Calculated properties

compound, space group, system, method, remark, result
the reaction cyclo[C(CH2CH3)(SiH2)CHCHCHCH]* → cyclo[C(CH2CH3)(SiH)CHCHCHCH]* + H* on Ru/Si-terminated CsCl-type RuSi(110), -, -, optB88-vdW//rev-vdW-DF2, not checked against measurements, "energy change of the surface reaction, each species adsorbed on its own 0.20 eV"
the transition state of the gas-phase reaction HfCpCl3 + Si(NH2)4 → Hf(NHSi(NH2)3)CpCl2 + HCl, -, singlet path; second reactant: a molecular model of an amino group; surface modeled: silicon nitride, ωB97X-D3(BJ), "another of the model's groups binds in the highest saddle, which may lie too low", length of the developing hydrogen–chlorine bond 1.39 Å; forming-bond H-Cl Mayer BO 0.74
F_O in amorphous In-Zn oxide (In:Zn = 5:1), -, "charge +1, as a fluoride ion, with F bonded to In at 2.17 Å, In at 2.18 Å, In at 2.32 Å", DFT (r2SCAN), a learned potential made the glass, wavenumber of the highest harmonic normal mode of the defect in a frozen host 400 cm^-1; net Bader charge of that fluorine atom -0.80 e
anatase TiO2 supercell of 8 formula units with 1 Sr and 2 Ta substituting for Ti, -, "lowest arrangement found, stress-free", DFT (LDA), the same calculation in r2SCAN+rVV10 missed its lab check; these methods wrongly put other TiO2 phases below rutile, total energy with respect to the rutile phase -116.0 meV per formula unit
SiH3Cl* → SiH2Cl* + H* on Co/Si-terminated CoSi2(110), -, -, optB88-vdW//rev-vdW-DF2, the same calculation in rev-vdW-DF2 missed its lab check; it probably has a faster way to split; the saddle is mainly another motion than the bond's breaking, "forward barrier E_a,fwd, referenced to the adsorbed reactant 0.05 eV; apparent activation barrier, referenced to the gas-phase reactant -0.44 eV"
gaseous Rh(MeCp)(CO)2⁻, -, "doublet, anion of: dicarbonyl(methylcyclopentadienyl)rhodium", ωB97X-D3(BJ), -, vibrational zero-point energy 3.378 eV
an isolated pair of neutral Al and Tl atoms, -, "lowest electronic state found, relative to the separate atoms", scalar-relativistic PBE0, "not checked against measurements; lacks spin-orbit coupling, which matters here", interaction energy ΔE_int at 1 Å 132.8 eV; interaction energy ΔE_int at 1.1 Å 85.13 eV; interaction energy ΔE_int at 1.2 Å 55.54 eV; interaction energy ΔE_int at 1.3 Å 36.76 eV; interaction energy ΔE_int at 1.4 Å 24.51 eV; interaction energy ΔE_int at 1.5 Å 16.33 eV
amorphous In-Ga-Zn oxide (In:Ga:Zn = 1:2:1), -, "In atom (bonded to 5 O; 2.72 Å from the defect) at an O vacancy (charge +2; the missing O was bonded to 3 In; nearest metals In at 2.3 Å, In at 2.5 Å, In at 2.7 Å, Ga at 3.3 Å and Ga at 3.9 Å)", DFT (r2SCAN), "not checked against measurements; a learned potential made the glass; without the cell's charged background, about 0.2 eV higher per unit of positive charge; with the core hole its sign may differ", initial-state ΔBE(In 1s) vs. the In mean in the defect-free film 0.51 eV; defect-induced initial-state shift in the In 1s binding energy of the same atom 0.58 eV
W(110) (clean surface), -, "Cl atom (bonded to 3 W of the surface; one of 2 alike) of reacted BCl3 (split into BCl (on W) and 2 × Cl (on W)), coverage 0.88 per nm²", PBEsol ΔSCF on r²SCAN+rVV10 geometries, "its lab check passed, but had no case like this; other products may be lower", "binding energy of the Cl 2p3/2 photoemission line (zero at the Fermi level, calibrated using one measured line) 199.65 eV"
free-standing α-PbO2-type (Pbcn) GeO2(110) slab with 4 cation layers, -, "indexed on a 4.3 × 5.3 × 4.8 Å cell, bare", LDA on r²SCAN+rVV10 geometries, not checked against measurements, E_surf (mean of both faces) 1.53 J m⁻²; ΔE vs. bulk rutile (P42/mnm) 482.5 meV per cation; total energy of the uncleaved crystal relative to that of bulk rutile (space group P42/mnm) 91.3 meV per cation; unsigned vacuum potential jump ΔV_vac between opposite faces 0.01 eV
fluorinated β-Ga2O3(010) with 11.6 F/nm², -, "reaction Ga(C2H5)* + F* + C2H6(g) → Ga(C2H5)2* + HF(g) at a top Ga atom (originally bonded to 3 F and 2 O), 1.37 nm² cell", ωB97M-V//r²SCAN+rVV10, "not checked against measurements; a state may be metastable; the surface is metastable, as it has a lower form", reaction energy of ligand uptake 2.11 eV
"HfO2:Sn (Pca2₁, Sn on 6.25% of cation sites)", -, "stress-free, one quasi-random Hf30Sn2O64 cell, single domain, axis 1 the long one and 3 along the polarization as counted from fluorite", DFT-PBEsol, not checked against measurements, C44 91 GPa; C55 86 GPa; C66 130 GPa
monoclinic HfO2(001) with a bridging hydroxyl coverage of 7.6 OH/nm², -, "reaction O-H* + O-Hf(NMe2)3* → (O)2Hf(NMe2)2* + HNMe2 (later ligand exchange; following O-H* + Hf(NMe2)4 → O-Hf(NMe2)3* + HNMe2; the grafted Hf is bonded to two O and one OH of the surface), 1.06 nm² cell", HSE06-D3(BJ)//r²SCAN+rVV10, r2SCAN+rVV10 missed its lab check on barriers, energy barrier 0.48 eV; reverse barrier from the adsorbed products 1.22 eV; overall energy barrier including desorption (largest rise from any state to a later one) 1.25 eV
gaseous Ga(MeCp)Me2, -, name: dimethyl(methylcyclopentadienyl)gallium, binary-encounter-Bethe (BEB) theory on Hartree-Fock orbitals with an ωB97M-V threshold, not checked against measurements, total EI cross section (70 eV) 22.5 Å²; total EI cross section (100 eV) 21.9 Å²; total EI cross section (200 eV) 17.4 Å²; total EI cross section (500 eV) 10.3 Å²; total EI cross section (1000 eV) 6.34 Å²
protonolysis reaction Zn(C2H5)2(g) + CH3OH(g) → Zn(C2H5)(CH3O)(g) + C2H6(g), -, -, r²SCAN-D4//ωB97X-D3(BJ), -, heat of reaction ΔH at 298 K -77.4 kJ mol⁻¹
InGaZnO4, "P2/m, #10", "N_O–V_O center, with its cations ordered, on the O site with 2 Ga + 2 Zn neighbours at a mean 1.99 Å and the O site with 2 Ga + 2 Zn neighbours at a mean 2.03 Å, net spin 1 μB at charge 0 and 0 μB at charge -1", DD-r²SCAN, "one charge is never the lowest (negative U); such barriers missed their lab check, and real ones can be far lower", "classical thermal barrier for electron capture from the 1D configuration-coordinate model, starting charge state 0 0.06 eV; nonradiative electron capture barrier in the Marcus approximation, charge state 0 before capture 0.06 eV; nonradiative hole capture barrier in the Marcus approximation, charge state -1 before capture 1.29 eV"
"amorphous WO3 with 4.1 OH per nm² (a model of tungsten's native oxide), carrying the product of O-H* + MoO2Cl2 → O-MoO2Cl* + HCl", -, "reaction MoO2Cl* + H2 → MoHO2* + HCl, 1.46 nm² cell", r²SCAN+rVV10, not checked against measurements; a lower path may exist; one patch of a glass that a learned potential made; the precursor's own reaction is doubtful, activation energy E_a referenced to the adsorbed state 1.36 eV; transition-state energy referenced to the reactants at infinite separation 1.33 eV
the gas-phase ligand exchange AlF3 + SiCl4 → AlClF2 + SiCl3F, -, -, r²SCAN-D4//ωB97X-D3(BJ), not checked against measurements, heat of reaction ΔH at 298 K -31.5 kJ mol⁻¹
α-GaN, -, "Mn_Ga–V_Ga center, net spin 3 μB at charge -2 and 4 μB at charge -3", HSE06 + one-dimensional multiphonon theory, "from an extrapolated curve; other routes probably dominate; such values missed their lab check badly, and real capture can be far faster", "direct multiphonon hole capture cross-section at 300 K, charge state -3 1e-23 cm²; direct multiphonon hole capture cross-section at 150 K, charge state -3 2.4e-24 cm²; direct multiphonon hole capture cross-section at 450 K, charge state -3 9.8e-23 cm²; hole capture coefficient C_p at 300 K by direct multiphonon capture, initial charge state -3 1e-16 cm³/s; activation energy of the hole capture cross section near 300 K for charge state -3 0.11 eV"
the gas-phase protolysis CoCl2 + HI → CoClI + HCl, -, -, ωB97X-D3(BJ), -, internuclear separation of the reacting Co–Cl bond in the first reactant 2.09 Å; Co–Cl Mayer bond order in the first reactant (reacting bond) 1.13; Co Hirshfeld charge (first reactant) 0.44 e; length of the reacting H–I bond in the second reactant 1.61 Å; Mayer bond order of the second reactant's reacting hydrogen–iodine bond 0.99
Mo(110) with an adatom, -, "reaction Mo(HCOO)* + HCOOH(g) → Mo(HCOO)2* + 0.5 H2(g) at the added Mo atom (originally bonded to 4 Mo), 1.75 nm² cell", r²SCAN+rVV10, not checked against measurements; a state may be metastable, reaction energy of ligand uptake -2.58 eV
gaseous SiF(NH2)2, -, name: diamidofluorosilicon, ωB97X-D3(BJ), -, vibrational zero-point energy 1.505 eV; lowest harmonic vibrational wavenumber 222 cm^-1; maximum harmonic wavenumber ν̃_max 3713 cm^-1
oxygen vacancy in amorphous In–Ga–O (In:Ga = 1:5), -, 180-atom sample no. 5, HSE06 (relaxed in HSE06), a learned potential made the glass; not checked against measurements, "effective long-range hopping barrier with the deepest site as energy zero, charge +2 1.56 eV"
H-terminated Si(100)-(2×1) (one H per dimer atom), -, "C atom (in CH3Zn; bonded to 3 H and Zn) of reacted ZnMe2 (split into CH3Zn (on Si) and CH3 (on Si)), coverage 0.85 per nm²", r²SCAN ΔSCF on r²SCAN+rVV10 geometries, "its lab check passed, but had no case like this; other products may be lower; a charge-transfer final state, so the main line may lie higher", "C 1s BE (vs. E_vac of the adsorbate-free surface, one-point calibration to experiment) 288.54 eV"